First-principles data

Experimentally, SiC (P63mc) has a bulk modulus of 220 GPa (4H, 300 K, adiabatic, from measured elastic constants). 4H-SiC in P63mc was studied in DFT-r2SCAN, where its bulk modulus equals 230 GPa. orthorhombic Au2ZnAl2 in Pmmn was studied in DFT-r2SCAN, where its bulk modulus equals 117 GPa. Within DFT-r2SCAN, Cu2HgGeTe2Se2 in C2 is found to have a bulk modulus of 57 GPa. Within r2SCAN+rVV10, hexagonal ZrMoN2 in P63/mmc is found to have a bulk modulus of 295 GPa. perovskite YRuO3 was studied in DFT-r2SCAN, where its bulk modulus equals 205 GPa. tetragonal W2B in I4/m was studied in DFT-r2SCAN, where its bulk modulus equals 346 GPa. Within DFT-r2SCAN, GeV4Se8 in I-4m2 is found to have a bulk modulus of 58 GPa. tetragonal Cu2MnSiS4 in I-4 was studied in DFT-r2SCAN, where its bulk modulus equals 81 GPa. Within DFT-r2SCAN, Lu3Ir7B2 in R-3m is found to have a bulk modulus of 238 GPa. Within r2SCAN+D4, ZrVSi in P4/nmm is found to have a bulk modulus of 165 GPa. Within DFT-r2SCAN, Mg2Pt3O8 in P63mc is found to have a bulk modulus of 145 GPa. hexagonal Ba2CrVO6 in P63/mmc was studied in r2SCAN+U, where its bulk modulus equals 146 GPa.